a-InGaZnO4 obtained at a quenching rate of 270 K ps⁻¹, O atom (bonded to 1 Ga and 2 Zn; 3.49 Å from the defect) at an O vacancy (charge 0; the missing O was bonded to 1 In, 1 Ga and 2 Zn; nearest metals In at 1.6 Å, Zn at 1.8 Å, Ga at 2.3 Å, Zn at 2.8 Å and Ga at 3.4 Å) by HSE06 on r2SCAN geometries (remark: such values missed their lab check; a learned potential made the glass) -> NQCC C_Q for ¹⁷O 4.32 MHz